DFT results

Q: What does r²SCAN give for anorpiment (As2S3) in P-1?
A: The directionally averaged hole effective mass (harmonic mean) is 1.330 mₑ and the optical transition energy (median) is 5.373 eV.

Q: What does SCAN give for monoclinic BeSnPAs in #9?
A: The directionally averaged hole effective mass (harmonic mean) is 0.211 mₑ.

Task: estimate the r²SCAN+D3(BJ) result for Mg2CdI6 in C2/m (at 8 GPa).
Answer: directionally averaged hole effective mass (harmonic mean) 0.708 mₑ

Task: estimate the r²SCAN result for monoclinic GdYO4 in #8 (with the lattice vectors of LuYO4) (remark: doubtful).
Answer: directionally averaged hole effective mass (harmonic mean) 2.073 mₑ

Q: What does r²SCAN give for orthorhombic selenium dioxide in #41 (remark: doubtful)?
A: The directionally averaged hole effective mass (harmonic mean) is 1.642 mₑ.

Q: What does TASK give for monoclinic Te2SeSO8 in #8?
A: The directionally averaged hole effective mass (harmonic mean) is 3.583 mₑ.

Task: estimate the r²SCAN+rVV10 result for rhombohedral SrCdS2O8 in #148 (remark: doubtful).
Answer: directionally averaged hole effective mass (harmonic mean) 3.095 mₑ

Q: What does rev-vdW-DF2 give for orthorhombic carbon disulfide in #64 (under an applied pressure of 0.5 GPa) (remark: doubtful)?
A: The directionally averaged hole effective mass (harmonic mean) is 0.991 mₑ.

Q: What does SG4 give for rhombohedral MgCdZn5O7 in #160?
A: The directionally averaged hole effective mass (harmonic mean) is 0.462 mₑ.

Q: What does LDA give for tetragonal MgPb4SSe4 in #87?
A: The directionally averaged hole effective mass (harmonic mean) is 0.198 mₑ.

Q: What does TASK give for V2MoO8 in Cmm2 (+1.5% uniaxial strain along [100])?
A: The directionally averaged hole effective mass (harmonic mean) is 1.972 mₑ.

Q: What does r²SCAN give for orthorhombic ZnAsP in #24?
A: The directionally averaged hole effective mass (harmonic mean) is 0.241 mₑ.

Task: estimate the PBEsol result for monoclinic CaTiN2O8 in #12 (remark: doubtful).
Answer: directionally averaged hole effective mass (harmonic mean) 2.011 mₑ

Q: What does PBEsol give for rhombohedral KBa2O6I in #148 (+1.6% strain applied along the [11-20] axis) (remark: doubtful: the cells may differ in a second way, such as a distortion that only some of them made, so their differences needn't come from the stated change)?
A: The directionally averaged hole effective mass (harmonic mean) is 2.008 mₑ, the strain energy is 0.262 meV per atom and the uniaxial normal stress (compression negative) is 0.837 GPa.

Q: What does PBEsol give for Rb2SrSn2S4 in C2/m (+2% biaxial strain in the (001) plane) (remark: doubtful)?
A: The directionally averaged hole effective mass (harmonic mean) is 0.553 mₑ.

Task: estimate the r²SCAN+D4 result for triclinic C8H26Al2N4 in #2 (under an applied pressure of 3 GPa) (remark: doubtful: the cell isn't fully relaxed).
Answer: directionally averaged hole effective mass (harmonic mean) 3.232 mₑ

Q: What does r²SCAN give for NaZn2AlSe4 in I-42m?
A: The directionally averaged hole effective mass (harmonic mean) is 0.443 mₑ, the arithmetic mean of the Voigt and Reuss shear moduli is 18.16 GPa, the E_VRH is 48.83 GPa, the elastic modulus C11 is 72.79 GPa and the elastic modulus C12 is 42.30 GPa.

Q: What does SCAN+rVV10 give for tetragonal Cs5AuO2Te in #123 (-1.5% strain applied along the [001] axis) (remark: doubtful)?
A: The directionally averaged hole effective mass (harmonic mean) is 1.887 mₑ.

Q: What does HISS give for tetragonal HgCoC4N4Se4 in #82 ((001)-plane biaxial strain: -1.6%)?
A: The directionally averaged hole effective mass (harmonic mean) is 2.643 mₑ and the maximum site-projected spin moment is 2.619 μ_B.

Q: What does r²SCAN give for monoclinic ordered InP0.6As0.4 in #5?
A: The directionally averaged hole effective mass (harmonic mean) is 0.113 mₑ.

Q: What does PBEsol give for kyanite (Al2SiO5) (+2% equibiaxial strain in (001), other strain components zero) (remark: doubtful: a label or description may not fit the structure that was computed)?
A: The directionally averaged hole effective mass (harmonic mean) is 2.707 mₑ, the strain energy is 8.809 meV per atom and the ⟨σ∥⟩ (tension positive) is 7.772 GPa.

Q: What does vdW-DF-cx give for C24H28N2O4 in C2/c (at 2 GPa)?
A: The directionally averaged hole effective mass (harmonic mean) is 2.518 mₑ.

Q: What does LAK give for Ba2AlNbO6 in Fm-3m (+2% biaxial strain in the (111) plane) (remark: doubtful: the result may have an error that comes from the set-up or the analysis)?
A: The directionally averaged hole effective mass (harmonic mean) is 1.333 mₑ.

Task: estimate the PBEsol result for rhombohedral Al8PAs5Sb2 in #160.
Answer: directionally averaged hole effective mass (harmonic mean) 0.272 mₑ

Task: estimate the PBEsol result for MgZrO3 in P4mm (remark: doubtful).
Answer: directionally averaged hole effective mass (harmonic mean) 1.479 mₑ

Q: What does r²SCAN give for orthorhombic RuSb4 in #20?
A: The directionally averaged hole effective mass (harmonic mean) is 0.746 mₑ.

Task: estimate the TASK result for triclinic AgAlP2SeS5 in #1 (remark: doubtful).
Answer: directionally averaged hole effective mass (harmonic mean) 1.021 mₑ

Q: What does rVV10 give for trigonal FeGe2C6P6 in #162 (remark: doubtful)?
A: The directionally averaged hole effective mass (harmonic mean) is 0.892 mₑ.

Q: What does r²SCAN+D3(BJ) give for monoclinic C4H4N6S5 in #14?
A: The directionally averaged hole effective mass (harmonic mean) is 1.924 mₑ.

Task: estimate the optB88-vdW result for LaCdPS in R-3m.
Answer: directionally averaged hole effective mass (harmonic mean) 0.795 mₑ

Task: estimate the PBEsol result for tetragonal AgAlSiS4 in #82.
Answer: directionally averaged hole effective mass (harmonic mean) 1.329 mₑ

Q: What does WC give for orthorhombic sodium diselenide in #64?
A: The directionally averaged hole effective mass (harmonic mean) is 0.914 mₑ.